Simulation summary

palladium gallium oxide (PdGaO2) [R-3m] was studied in DFT-PBE, where its magnetic moment equals 0.00 μB per atom.

Within DFT (r2SCAN), NaAuZn2 [Fm-3m] is found to have a magnetic moment of 0.00 μB per atom.

magnesium copper phosphide (MgCu4P2) [R-3m] was studied in DFT (r2SCAN), where its magnetic moment equals 0.00 μB per atom.

Within rev-vdW-DF2, ThNI [P4/nmm] is found to have a magnetic moment of 0.00 μB per atom.